DFT results

compound  space group  case  method  remark  result
MnTiVSe2S2  Cm  (001) surface, ending in Se over TiS, from the bulk band edges  r2SCAN  -  E_vac − E_CBM 4.61 eV
wurtzite GaN  P63mc  Si on Ga's site next to interstitial F  HSE06  -  metastable ε(1+/0) − Ev 0.18 eV; metastable Ec − ε(1+/0) 3.02 eV
MgSnF6(10-14)  R-3  terminated by half a layer of F over half a layer of F and MgSnF2, from the bulk band edges  HSE06  -  E_vac − E_CBM 4.82 eV
Fr2BeH4  Pnma  -  r2SCAN  -  theoretical Eg 4.52 eV
Bi2Te2S  R-3m  -  r²SCAN+rVV10  -  exfoliation energy 18.1 meV Å⁻²; energy per atom required to isolate a layer from the bulk 57 meV/atom; monolayer ionization potential 5.67 eV
Hf6C5O  C2/m  -  r2SCAN  -  Hf–C nearest-neighbor distance 2.25 Å; Hf–O nearest-neighbor distance 2.36 Å
Mg3PtO2(BO3)2(11-1)  C2/m  terminated by O over 2 O  r2SCAN  -  surface formation energy 1.21 J m-2
Na2Ca3B5O8(SO4)2(OH)2Cl  C2/c  Vac_Na defect, in the growth that favours it most  r²SCAN with HSE06 band edges  further charges may be stable  formation energy (charge 0, Fermi level at VBM) 1.60 eV; formation energy (charge -1, Fermi level at VBM) 3.56 eV
fenaksite (KNaFeSi4O10)  -  (01-1) surface plane, terminated by O over Fe, from the bulk band edges  r²SCAN+U  -  E_vac − E_CBM 1.56 eV
Ni(NO3)2·2H2O  P21/c  -  r²SCAN+U+rVV10  -  χ (monolayer) 3.73 eV; net magnetic moment of the monolayer 2 μB per formula unit; out-of-plane distance between a layer's outermost nuclei 4.95 Å; bulk interlayer spacing 5.61 Å; closest interlayer contact distance 1.91 Å
russellite Bi2WO6  -  neutral Vac_Bi defect, site 4a at 0.02 0.58 0.49, Bi-rich  r2SCAN  -  E_f 6.39 eV
Mg2Pd3Cu  P-3m1  (10-10) surface, ending in MgPd over PdCu  r2SCAN  -  electron work function 3.87 eV